Calculated properties

- InNi2Y2 [No. 65]: DFT-PBEsol elastic shear modulus 40 GPa, Young's modulus E 104 GPa
- NaGdTi16Ge14O48 [R3]: r2SCAN+U+rVV10 calculated density 4.25 g cm⁻³, E_compound − E_competing phases 127 meV per atom
- Hg2SiS4 [No. 121]: HSE06+D3 magnetic moment per atom 0.00 Bohr magnetons per atom
- CoNi3 [P63/mmc]: DFT-r2SCAN enthalpy of formation 0.02 eV atom⁻¹
- TcSi22O48S [No. 5]: DFT-r2SCAN (remark: the magnetic order is undecided) maximum magnetic moment on an individual atom 1.48 μ_B, μ0M 0.04 T, min(E_non-FM) − EFM 0.0 meV per magnetic atom
- Cu3AgI4 [No. 31]: DFT-HSE06 calculated min. direct gap 2.53 eV
- Ti33N40 [No. 2]: DFT-r2SCAN enthalpy of formation -1.77 eV atom⁻¹
- BePt [No. 198]: DFT-r2SCAN calculated density 14.34 g cm⁻³, E_compound − E_competing phases 111 meV per atom, cohesive energy 5.39 eV atom⁻¹, Fermi-level density of states 0.28 per eV per atom
- (100) Nb3LaO9 surface [No. 33]: DFT-r2SCAN specific surface energy 1.16 J/m2
- Mg4Ni3O8 [I4/mmm], (001) surface: DFT-r2SCAN specific surface energy 1.22 J/m2
- Cd4Ag15O20 [No. 146]: DFT-r2SCAN enthalpy of formation -0.36 eV atom⁻¹
- Hg2Pd6Sb [No. 65]: DFT-r2SCAN calculated density 12.29 g cm⁻³, E_compound − E_competing phases 12 meV per atom, cohesive energy 3.42 eV atom⁻¹, Fermi-level density of states 0.26 per eV per atom
- AcCaSi2 [No. 38]: DFT-r2SCAN volume 26.4 Å3/atom
- Ni4LaSi [No. 65]: DFT-r2SCAN elastic shear modulus 58 GPa, Young's modulus E 154 GPa
- BiTe [No. 6]: r2SCAN+rVV10 bulk elastic modulus 37 GPa
- Ti5N4 [I4/m]: DFT-PBEsol enthalpy of formation -1.80 eV atom⁻¹
- V2W [Fmmm]: DFT-r2SCAN calculated energy band gap 0.00 eV
- ThSi [No. 141]: revTPSS enthalpy of formation -0.76 eV atom⁻¹; vs experimental value: ThSi (Pnma): formation enthalpy = -126 kJ/mol (298 K)
- V2B [I4/mcm]: DFT-r2SCAN calculated energy band gap 0.00 eV
- Sc2MoN4 [Pnma]: DFT-r2SCAN calculated density 4.43 g cm⁻³, E_compound − E_competing phases 54 meV per atom, cohesive energy 6.07 eV atom⁻¹
- As2S11 [No. 1], phosphorus atom occupying a sulfur lattice site: the study of a defect (r2SCAN+rVV10, against HSE06's band edges) formation energy of the defect with the Fermi level at mid-gap, under growth conditions that favour it 1.59 eV
- CdAg2GeO4 [No. 121]: DFT-r2SCAN enthalpy of formation -1.02 eV atom⁻¹
- GaInCd2Ge2N6 [No. 33]: DFT-r2SCAN magnetic moment per atom 0.00 Bohr magnetons per atom
- BaRhSb [P213]: DFT-r2SCAN bulk elastic modulus 61 GPa